DFT results

[WC] trigonal KNiGaF6 (P312), spins parallel: magnetic moment = 0.22 μB per atom
[HSE] NiVO4 (P2/c), -2.25% uniaxial strain along [010], other dimensions held: maximum local spin moment = 0.901 μ_B
[r2SCAN+rVV10] α-BeO, -2.4% uniaxial strain along [1-100]: electron effective mass = 0.59 mₑ
[MACE-MPA-0 (machine-learned potential)] Co3AgNi4 (P4/mmm): C44 = 102.5 GPa, Poisson's ratio (Hill) = 0.290, longitudinal acoustic velocity (polycrystalline average) = 5.781 km s⁻¹, transverse acoustic velocity vT in polycrystalline form = 3.144 km s⁻¹, Debye temperature from elastic wave velocities = 458.3 K
[HSE] cubic CsNbCl6 (F-43m): compression modulus = 4 GPa
[vdW-DF-C09] rhombohedral ordered Mg0.6Hg0.2Zn0.2S (R3m) (remark: doubtful: it includes the strain energy of another functional's geometry): ΔHf = -1.18 eV atom⁻¹
[r²SCAN] rhombohedral CdOsBr6 (R-3): electronic DOS in a window of about ±0.2 eV centered on the Fermi energy = 0.927 states/eV per atom
[r²SCAN] trigonal MgLaNi2Sn2 (P-3m1): electronic DOS in a window of about ±0.2 eV centered on the Fermi energy = 0.602 states/eV per atom
[PET-OMat-S (machine-learned potential)] tetragonal HfZr4In (P4/mmm): C44 = 45.62 GPa, Poisson's ratio (Hill) = 0.344, longitudinal acoustic velocity (polycrystalline average) = 3.972 km s⁻¹, transverse acoustic velocity vT in polycrystalline form = 1.937 km s⁻¹, Debye temperature from elastic wave velocities = 228.1 K
[GGA-PBEsol] orthorhombic CoNiZnO4 (Imma), at 10 GPa: magnetic moment = 0.14 μB per atom
[HSE] tetragonal Pd2Co3Pt2Ni (I-4m2) (remark: doubtful: it includes the strain energy of another functional's geometry): ΔHf = -0.32 eV atom⁻¹
[MVS] CaIrO3-type Al2O3 (Cmcm): orientationally averaged effective hole mass (harmonic average) = 1.032 mₑ
[GGA-PBEsol] cubic PdAgZnGa (F-43m): electronic DOS in a window of about ±0.2 eV centered on the Fermi energy = 0.293 states/eV per atom, avg. Fermi velocity vF = 11.30 10⁵ m/s, GH = 28.52 GPa, Young's modulus (Voigt–Reuss–Hill average) = 80.01 GPa, C11 = 147.7 GPa, C12 = 131.9 GPa
[vdW-DF-cx] tetragonal SrAu5Zn (I-4m2) (remark: doubtful: the k-mesh, or the interpolation on it, may be too coarse): electronic DOS in a window of about ±0.2 eV centered on the Fermi energy = 0.369 states/eV per atom
[r²SCAN] cubic Pd3Zn (Fm-3m): mass per unit volume = 10.86 g/cm³, ⟨dNN⟩ = 2.673 Å, lattice parameter along the a axis = 6.173 Å, mean bond length between the Zn site and its 8 nearest neighbours = 2.673 Å
[EV93] tetragonal CaLaIr4As4 (P4/mmm), +4.5% biaxial strain in the (001) plane (remark: doubtful): electronic DOS in a window of about ±0.2 eV centered on the Fermi energy = 0.798 states/eV per atom
[PBEsol+D3(BJ)] K2AlGaSe4 (C2), C2 order with 33% unlike pairs (remark: doubtful: it includes the strain energy of another functional's geometry): energy per atom referenced to the C2-ordered phase with 100% unlike pairs = -1.030 meV atom⁻¹
[GGA-PBEsol] monoclinic Ba2NiI (P2_1/m), on the lattice of Sr2NiI: ⟨dNN⟩ = 3.001 Å, avg. 1NN shell distance (Ba site) = 3.172 Å
[GGA-PBEsol] monoclinic ordered Rb1.5K0.5CuSb (Pm): theoretical electronic band gap = 1.15 eV
[PET-MAD-S 1.6 (machine-learned potential)] rhombohedral ordered Mg0.5Cd0.5Se0.5Te0.5 (R3m): GH = 15.21 GPa, Young's modulus (Voigt–Reuss–Hill average) = 40.73 GPa, C11 = 66.35 GPa, C12 = 31.31 GPa, C13 = 28.68 GPa, C33 = 69.94 GPa
[HSE] hexagonal ZrO, +1% biaxial strain in the (0001) plane: theoretical electronic band gap = 0.00 eV
[r2SCAN+SOC] Cu2GeSTe2 (Imm2), +2.25% shear strain between [100] and [010]: electronic DOS in a window of about ±0.2 eV centered on the Fermi energy = 0.234 states/eV per atom
[r²SCAN] tetragonal TlInAl2Po4 (P4/mcc): mean atomic volume = 33.6 A^3/atom
[GGA-PBEsol] tetragonal Y2RuZnC (P4/mmm): electronic DOS in a window of about ±0.2 eV centered on the Fermi energy = 0.316 states/eV per atom, GH = 66.01 GPa, Young's modulus (Voigt–Reuss–Hill average) = 167.2 GPa, C11 = 231.3 GPa, C12 = 26.23 GPa, C13 = 48.80 GPa